Computed values

Task: estimate the transition-state theory on rev-vdW-DF2//r2SCAN+rVV10 (no better than guessing on published processes) result for the initial uptake of bis(cyclopentadienyl)dimethylhafnium after the inhibitor (dimethylamino)trimethylsilane (100 Pa; a full layer wherever it stays) on adsorbate-free W(110) against non-crystalline Si₃N₄ with 4.3 NH₂ and 4.3 NH per square nanometre (precursor supplied at 10 Pa) (remark: this method missed its lab check on sticking probabilities; first steps on ideal surfaces, not a film's selectivity; one patch of a glass that a learned potential made; the slab has a lower form; this approach missed its lab check on selectivity; uptake on W(110) is rough).
Answer: log10 of the uptake rate ratio of W(110) to Si₃N₄ at 150 °C -13.0 and log10 of the uptake rate ratio of W(110) to Si₃N₄ at 250 °C -11.6